| formula | system | method | remark | adsorption energy (negative if bound) [eV] |
|---|---|---|---|---|
| H2 adsorbed on fluorinated wurtzite ZnO(10-10), with 11.9 F per nm² | coverage 0.75 per nm², intact | r2SCAN+rVV10 in VASP | not checked against measurements; the surface is metastable, as it has a lower form | -0.09 |